## Sr2Mn5Sb4F2 [P-4m2]
r2SCAN results
magnetization allowing for noncollinear spins: 0.09 T
net moment per magnetic atom from an unconstrained noncollinear calculation: 0.49 μB

## KY2FeS5 [P3m1]
r2SCAN results
magnetization allowing for noncollinear spins: 0.00 T
net moment per magnetic atom from an unconstrained noncollinear calculation: 0.00 μB

## Sr2Mn5As4F2 [P-4m2]
r2SCAN results
magnetization allowing for noncollinear spins: 0.13 T
net moment per magnetic atom from an unconstrained noncollinear calculation: 0.55 μB

## SrMnOS [P63mc]
r2SCAN results
magnetization allowing for noncollinear spins: 0.00 T
net moment per magnetic atom from an unconstrained noncollinear calculation: 0.00 μB

## NbFeB [P-62m]
r2SCAN results
magnetization allowing for noncollinear spins: 0.00 T
energy gain of the most stable spin configuration, collinear or otherwise, over ferromagnetic alignment: 148 meV per magnetic atom

## YMnGa [P-62m]
r2SCAN results
magnetization allowing for noncollinear spins: 0.00 T
energy gain of the most stable spin configuration, collinear or otherwise, over ferromagnetic alignment: 213 meV per magnetic atom

## MnFe2O4 [I-42d]
r2SCAN+U results
magnetization allowing for noncollinear spins: 0.25 T
net moment per magnetic atom from an unconstrained noncollinear calculation: 0.64 μB

## SrFe2O2S2 [P-3m1]
r2SCAN results
magnetization allowing for noncollinear spins: 0.00 T
net moment per magnetic atom from an unconstrained noncollinear calculation: 0.00 μB